Computed values

[r²SCAN] K₃NaCd₂F₉ (P-3m1): states at the Fermi level per eV per atom of its element (Cd 4d) = 0.33, states at the Fermi level per eV per atom of its element (F 2p) = 0.25
[r²SCAN] Nb6Mo3Mn (P21/m): states at the Fermi level per eV per atom of its element (Nb 4d) = 0.66, states at the Fermi level per eV per atom of its element (Mo 4d) = 0.59, states at the Fermi level per eV per atom of its element (Mn 3d) = 0.84
[r²SCAN] Zr₂PdZn₆ (P-3m1): states at the Fermi level per eV per atom of its element (Zr 4d) = 1.29, states at the Fermi level per eV per atom of its element (Pd 4d) = 0.34, states at the Fermi level per eV per atom of its element (Zn 3d) = 0.013
[r²SCAN] CoNi₂Cu₂ (P-3m1): states at the Fermi level per eV per atom of its element (Co 3d) = 1.04, states at the Fermi level per eV per atom of its element (Ni 3d) = 0.89, states at the Fermi level per eV per atom of its element (Cu 3d) = 0.12
[r²SCAN] La₂NiIr₄Si₃ (P-4m2): states at the Fermi level per eV per atom of its element (La 5d) = 0.49, states at the Fermi level per eV per atom of its element (La 4f) = 0.074, states at the Fermi level per eV per atom of its element (Ni 3d) = 1.02, states at the Fermi level per eV per atom of its element (Ir 5d) = 0.35, states at the Fermi level per eV per atom of its element (Si 3p) = 0.28
[r2SCAN+U] Tl₂Ba₂CaCu₂O₈ (TBCCO-2212) (I4/mmm): states at the Fermi level per eV per atom of its element (Tl 6s) = 0.028, states at the Fermi level per eV per atom of its element (Tl 6p) = 0.008, states at the Fermi level per eV per atom of its element (Ba 5d) = 0.001, states at the Fermi level per eV per atom of its element (Ca 3d) = 0.003, states at the Fermi level per eV per atom of its element (Cu 3d) = 0.076, states at the Fermi level per eV per atom of its element (O 2p) = 0.091
[r²SCAN] hexagonal YbCu₅: states at the Fermi level per eV per atom of its element (Yb 5d) = 0.89, states at the Fermi level per eV per atom of its element (Yb 4f) = 1.11, states at the Fermi level per eV per atom of its element (Cu 3d) = 0.12
[r2SCAN+rVV10] La₄GeAs₂ (I-42d): states at the Fermi level per eV per atom of its element (La 5d) = 1.44, states at the Fermi level per eV per atom of its element (La 4f) = 0.13, states at the Fermi level per eV per atom of its element (Ge 4s) = 0.009, states at the Fermi level per eV per atom of its element (Ge 4p) = 0.21, states at the Fermi level per eV per atom of its element (As 4s) = 0.010, states at the Fermi level per eV per atom of its element (As 4p) = 0.13